Simulation summary

crystal & space group & case & theory & remark & result & expt. \\
\hline
rock-salt lead monotelluride(110) surface & Fm-3m & 9.2 Å film & HSE & - & computed smallest valence-to-conduction band gap at the same k-point 1.423 eV & bulk PbTe (rocksalt, Fm-3m): smallest direct gap 0.32 eV (300 K, direct) \\
orthorhombic Na2PdAs2 (sodium palladium arsenide) & Cmcm & (100) surface plane, 12.0 Å film & HSE06@PBE & - & ionisation energy 3.93 eV & - \\
trigonal Cu6SeS5 & P3m1 & neutral sulfur-site vacancy (V(S)) (site 1 of 5), 36-atom cell, from the pure elements & vdW-DF-cx & doubtful: it includes the strain energy of another functional's geometry & energy of formation 2.19 eV & - \\
InGaO3 II(10-10) surface & - & 11.5 Å film & GGA-PBEsol & - & EA 4.99 eV & - \\
Hf2TaNb2C5 & C2/m & - & GGA-PBEsol & - & volume 11.4 A^3/atom & - \\
Cs2AlGaS4 & C2 & - & r²SCAN & - & crystal density 3.248 g cm⁻³; average nearest-neighbor distance ⟨d_NN⟩ 2.619 Å; a-axis length 7.520 Å; unit-cell parameter b 12.37 Å; c lattice constant 5.839 Å; conventional-cell β 112.5 deg & - \\
FeB-type hafnium monosilicide & - & neutral silicon-site vacancy (V(Si)), 32-atom cell, Hf-rich & r²SCAN & - & energy of formation 0.97 eV & - \\
orthorhombic Fe-Pt-Ni compound FePtNi2(110) surface & Pmmm & 4.2 Å film & GGA-PBEsol & - & D(E) averaged from about 0.2 eV below to about 0.2 eV above E_F 1.066 states/eV per atom; spin polarization ratio near the Fermi energy -58.11 %; maximum local spin moment 2.984 μ_B & - \\